{"compound": "aqueous cleavage of the Si-C bond of SiF3-CH2SiH3 (a cluster model of SiC or SiCO) by water (helped by ethylenediamine)", "system": "3 further explicit waters, etchant at 1 mol/L, associative path", "method": "ωB97M-V/SMD//B3LYP-D4", "remark": "this method missed its lab check; the change with temperature is unreliable", "Gibbs free energy barrier at 80 °C (largest rise from the reactants or any preceding minimum) [kJ/mol]": 135.4, "log10 of the per-bond transition state theory rate in s⁻¹ at 80 °C in 1 M etchant": -7.2}
{"compound": "NH3-assisted hydrolysis of the Si–Si bond in the silicon cluster model SiH(SiH3)F-SiH3 in aqueous solution", "system": "3 further explicit waters, etchant at 1 mol/L, associative path", "method": "ωB97M-V/SMD//B3LYP-D4", "remark": "this method missed its lab check; the change with temperature is unreliable", "Gibbs free energy barrier at 80 °C (largest rise from the reactants or any preceding minimum) [kJ/mol]": 57.5, "log10 of the per-bond transition state theory rate in s⁻¹ at 80 °C in 1 M etchant": 4.4}
{"compound": "reaction of GeH(SiH3)2–SiH3 (model compound for SiGe) with HF and the H3O⁺ ion that cleaves the Ge–Si linkage in water", "system": "3 further explicit waters, etchant at 1 mol/L, its parts already together, dissociative path", "method": "ωB97M-V/SMD//B3LYP-D4", "remark": "this method missed its lab check; the change with temperature is unreliable; ωB97M-V's barriers for Ge and SiGe are far above those from measured etch rates", "Gibbs free energy barrier at 80 °C (largest rise from the reactants or any preceding minimum) [kJ/mol]": 197.4, "decadic logarithm of the Eyring–Polanyi rate per bond in s⁻¹ at 80 °C with the pre-formed etchant complex at 1 mol dm⁻³": -16.3}
{"compound": "F⁻-mediated scission of the Si-Si σ bond in SiH3-SiH3 in water (cluster model of silicon)", "system": "2 further explicit waters, etchant at 1 mol/L, associative path", "method": "ωB97M-V/SMD//B3LYP-D4", "remark": "this method missed its lab check; the change with temperature is unreliable; rough, as its top isn't a saddle", "Gibbs free energy barrier at 80 °C (largest rise from the reactants or any preceding minimum) [kJ/mol]": 78.4, "log10 of the per-bond transition state theory rate in s⁻¹ at 80 °C in 1 M etchant": 1.3}
{"compound": "the aqueous cleavage of the Si-O bond of SiF3-OSn(OH)3 (a cluster model of a silicate of Sn) by HF", "system": "3 further explicit waters, etchant at 1 mol/L, associative path", "method": "ωB97M-V/SMD//B3LYP-D4", "remark": "this method missed its lab check; the change with temperature is unreliable; the metal has fewer neighbors than in many solids, so may react far more easily than its film; the metal may hold too few waters; forms with a further bridge, which can be much lower, were left out", "Gibbs free energy barrier at 80 °C (largest rise from the reactants or any preceding minimum) [kJ/mol]": 27.7, "log10 of the per-bond transition state theory rate in s⁻¹ at 80 °C in 1 M etchant": 8.8}
{"compound": "HF-mediated W–O bond scission in the WO3 model cluster WO2(OH)-OWO2OH in water", "system": "no further explicit waters, etchant at 1 mol/L, a path on which the metal first binds the new group", "method": "ωB97M-V/SMD//B3LYP-D4", "remark": "this method missed its lab check; the change with temperature is unreliable; the metal has fewer neighbors than in many solids, so may react far more easily than its film; the metal may hold too few waters; ωB97M-V's barriers on metals are below measured ones; forms with a further bridge, which can be much lower, were left out", "Gibbs free energy barrier at 80 °C (largest rise from the reactants or any preceding minimum) [kJ/mol]": 43.4, "log10 of the per-bond transition state theory rate in s⁻¹ at 80 °C in 1 M etchant": 6.5}
{"compound": "the aqueous cleavage of the Si-O bond of SiF3-OAl(OH)2(H2O) (a cluster model of a silicate of Al) by HF", "system": "3 further explicit waters, etchant at 1 mol/L, associative path", "method": "ωB97M-V/SMD//B3LYP-D4", "remark": "this method missed its lab check; the change with temperature is unreliable; the metal has fewer neighbors than in many solids, so may react far more easily than its film; the metal may hold too few waters; forms with a further bridge, which can be much lower, were left out", "Gibbs free energy barrier at 80 °C (largest rise from the reactants or any preceding minimum) [kJ/mol]": 40.9, "log10 of the per-bond transition state theory rate in s⁻¹ at 80 °C in 1 M etchant": 6.8}
{"compound": "reaction of aqueous HF plus H3O⁺ that breaks the Zr–N bond in a ZrF3-NH2 cluster representing the oxidized surface of zirconium nitride", "system": "3 further explicit waters, etchant at 1 mol/L, its parts already together, a path on which the metal first binds the new group", "method": "ωB97M-V/SMD//B3LYP-D4", "remark": "this method missed its lab check; the change with temperature is unreliable; the metal has fewer neighbors than in many solids, so may react far more easily than its film; the metal may hold too few waters; ωB97M-V's barriers on metals are below measured ones", "Gibbs free energy barrier at 80 °C (largest rise from the reactants or any preceding minimum) [kJ/mol]": 52.4, "decadic logarithm of the Eyring–Polanyi rate per bond in s⁻¹ at 80 °C with the pre-formed etchant complex at 1 mol dm⁻³": 5.1}
{"compound": "aqueous Ge(OH)3-OGe(OH)3 + OH⁻ reaction (Ge–O cleavage, GeO2 cluster model)", "system": "no further explicit waters, etchant at 1 mol/L, associative path", "method": "ωB97M-V/SMD//B3LYP-D4", "remark": "this method missed its lab check; the change with temperature is unreliable; with so few waters the barrier may be far off", "Gibbs free energy barrier at 80 °C (largest rise from the reactants or any preceding minimum) [kJ/mol]": 33.6, "log10 of the per-bond transition state theory rate in s⁻¹ at 80 °C in 1 M etchant": 7.9}
{"compound": "Zn-O bond breaking in Zn(OH)(H2O)2-OIn(OH)2(H2O) by aqueous oxalic acid, (COOH)2, as a cluster model of an oxide of In, Ga, Zn or Sn (IGZO, ITO and the like)", "system": "3 further explicit waters, etchant at 1 mol/L, a path on which the metal first binds the new group", "method": "ωB97M-V/SMD//B3LYP-D4", "remark": "this method missed its lab check; the change with temperature is unreliable; the metal has fewer neighbors than in many solids, so may react far more easily than its film; the metal may hold too few waters; ωB97M-V's barriers on metals are below measured ones; forms with a further bridge, which can be much lower, were left out", "Gibbs free energy barrier at 80 °C (largest rise from the reactants or any preceding minimum) [kJ/mol]": 30.7, "log10 of the per-bond transition state theory rate in s⁻¹ at 80 °C in 1 M etchant": 8.3}
{"compound": "the aqueous cleavage of the Ge-O bond of GeF3-OGe(OH)3 (a cluster model of GeO2) by H2O2 (keeping its O-O bond)", "system": "3 further explicit waters, etchant at 1 mol/L, associative path", "method": "ωB97M-V/SMD//B3LYP-D4", "remark": "this method missed its lab check; the change with temperature is unreliable", "Gibbs free energy barrier at 80 °C (largest rise from the reactants or any preceding minimum, including off-path minima) [kJ/mol]": 47.0, "log10 of the per-bond transition state theory rate in s⁻¹ at 80 °C in 1 M etchant": 5.9}
{"compound": "aqueous oxidation of the Si-Si bond of SiH-Si at a corner of a ten-atom cage cut from silicon and capped with H, as on a (111) face (a cluster model of silicon) by H2O2 with F⁻", "system": "3 further explicit waters, etchant at 1 mol/L, its parts already together, multistep oxidation", "method": "ωB97M-V/SMD//B3LYP-D4", "remark": "this method missed its lab check; the change with temperature is unreliable", "Gibbs free energy barrier at 80 °C (largest rise from the reactants or any preceding minimum) [kJ/mol]": 113.5, "decadic logarithm of the Eyring–Polanyi rate per bond in s⁻¹ at 80 °C with the pre-formed etchant complex at 1 mol dm⁻³": -3.9}
{"compound": "aqueous-phase scission of the silicon–oxygen bond in Si(OSiH3)(OH)2-OSiH3 (a molecular model for SiO2) by the F⁻ ion", "system": "4 further explicit waters, etchant at 1 mol/L, associative path", "method": "ωB97M-V/SMD//B3LYP-D4", "remark": "this method missed its lab check; the change with temperature is unreliable", "Gibbs free energy barrier at 80 °C (largest rise from the reactants or any preceding minimum) [kJ/mol]": 71.6, "log10 of the per-bond transition state theory rate in s⁻¹ at 80 °C in 1 M etchant": 2.3}
{"compound": "aqueous oxidation of the Ge-Ge bond of GeH3-GeH3 (a cluster model of germanium) by H2O2 with F⁻", "system": "3 further explicit waters, etchant at 1 mol/L, its parts already together, one-step oxidation", "method": "ωB97M-V/SMD//B3LYP-D4", "remark": "this method missed its lab check; the change with temperature is unreliable; ωB97M-V's barriers for Ge and SiGe are far above those from measured etch rates", "Gibbs free energy barrier at 80 °C (largest rise from the reactants or any preceding minimum) [kJ/mol]": 173.7, "decadic logarithm of the Eyring–Polanyi rate per bond in s⁻¹ at 80 °C with the pre-formed etchant complex at 1 mol dm⁻³": -12.8}
{"compound": "aqueous H2O2 oxidation, with HF participating, of the Ge–Si bond in a cluster mimicking SiGe (Ge(OH)3-SiH3)", "system": "3 further explicit waters, etchant at 1 mol/L, its parts already together, multistep oxidation", "method": "ωB97M-V/SMD//B3LYP-D4", "remark": "this method missed its lab check; the change with temperature is unreliable; ωB97M-V's barriers for Ge and SiGe are far above those from measured etch rates", "Gibbs free energy barrier at 80 °C (largest rise from the reactants or any preceding minimum) [kJ/mol]": 83.9, "decadic logarithm of the Eyring–Polanyi rate per bond in s⁻¹ at 80 °C with the pre-formed etchant complex at 1 mol dm⁻³": 0.5}
{"compound": "the aqueous cleavage of the Si-O bond of Si(OH)3-OPO(OH)2 (a cluster model of phosphosilicate glass) by HF2⁻ with NH4⁺", "system": "3 further explicit waters, etchant at 1 mol/L, its parts already together, associative path", "method": "ωB97M-V/SMD//B3LYP-D4", "remark": "this method missed its lab check; the change with temperature is unreliable", "Gibbs free energy barrier at 80 °C (largest rise from the reactants or any preceding minimum) [kJ/mol]": 34.3, "decadic logarithm of the Eyring–Polanyi rate per bond in s⁻¹ at 80 °C with the pre-formed etchant complex at 1 mol dm⁻³": 7.8}